MgLa2Y in I-4m2 by hybrid DFT (HSE06) (remark: without LO-TO splitting) -> highest-frequency Γ mode without LO–TO splitting 181 cm^-1
Ca3GaO in Pm-3m, +1.6% biaxial strain parallel to (001) by r2SCAN+rVV10 (remark: doubtful: the k-mesh, or the interpolation on it, may be too coarse) -> strain energy 3.014 meV atom⁻¹, average in-plane stress (tensile positive) 1.421 GPa